DFT results

Task: estimate the PBEsol on HSE06 geometries result for a complex of a substitutional calcium impurity at the gallium site and a substitutional scandium impurity at the gallium site in GaN (charge 0, spin 1/2, about C1 symmetry, nucleus: Ga with 4 N at 1.92 to 1.96 Å, 1.96 Å from the atom with the most spin, the lower in isotropic coupling's size of 2 such).
Answer: ⁶⁹Ga nuclear quadrupole coupling eQV_zz/h 14.5 MHz and atomic spin population (Voronoi partitioning) -0.002 electrons

Task: estimate the DD-PBE0 on HSE06 geometries result for W on Ga's site in beta-Ga2O3 (C2/m) (charge +1, spin 1, on the Ga site with 6 O at a mean 2.00 Å, about C1 symmetry, nucleus: Ga with 6 O at 1.92 to 2.08 Å, 3.1 Å from the atom with the most spin).
Answer: ⁶⁹Ga nuclear quadrupole coupling eQV_zz/h 11.3 MHz and atomic spin population (Voronoi partitioning) 0.014 electrons

Q: What does DD-PBE0 on HSE06 geometries give for a complex of a substitutional gallium impurity at the aluminum site and a substitutional germanium impurity at the aluminum site in alpha-Al₂O₃ (R3̄c, rhombohedral) (charge 0, spin 1/2, about C3 symmetry, nucleus: Ga with 6 O at 1.90 to 2.05 Å, part of the defect, 2.79 Å from the atom with the most spin) (remark: this charge is never the stable one)?
A: The ⁶⁹Ga nuclear quadrupole coupling eQV_zz/h is 12.0 MHz and the atomic spin population (Voronoi partitioning) is -0.002 electrons.